r2SCAN+rVV10 predicts that GaNOSn (Pca2$_{1}$) has a spontaneous polarisation of 91.6 μC/cm², a switching barrier upper bound of 143 meV/atom, a polar well depth upper bound of 143 meV/atom, an ideal switching field upper bound of 29.1 MV/cm and a non-polar reference's energy above the crystal of 143 meV/atom.
DFT-r2SCAN predicts that Cr$_{3}$GaMn$_{2}$S$_{8}$ (R$\bar{3}$m) has a rms displacement along one axis at 298 K (Mn) of 0.090 Å, a rms displacement along one axis at 298 K (Ga) of 0.093 Å, a rms displacement along one axis at 298 K (Cr) of 0.076 Å and a rms displacement along one axis at 298 K (S) of 0.082 Å.
r2SCAN with spin–orbit coupling predicts that valence-band holes in Ag$_{2}$CuS$_{4}$Sb (I$\bar{4}$2m) (remark: The undoped crystal's own electrons and holes change the coefficient by 10 μV/K or more up to 10¹⁹ per cm³ at 300 K, up to 10²⁰ at 600 K and up to 10²⁰ at 900 K, and the second set's often at heavier doping and lower temperature too. Those values, of which some even have their sign reversed, hang on the gap, and on giving electrons and holes the same relaxation time. r2SCAN usually makes a gap too narrow. HSE06 gives these bands a gap of 0.68 eV) has a highest power factor over relaxation time (300 K) of 14 ×10¹⁰ W/(m K² s), a highest power factor over relaxation time (600 K) of 41 ×10¹⁰ W/(m K² s) and a highest power factor over relaxation time (900 K) of 56 ×10¹⁰ W/(m K² s).
r2SCAN+U predicts that ilmenite-type manganese metastannate (calculated at 300 K) has a frequency below which heat is carried in 100 nm grains (50%) of 83 cm-1 and a frequency below which heat is carried in 100 nm grains (90%) of 212 cm-1.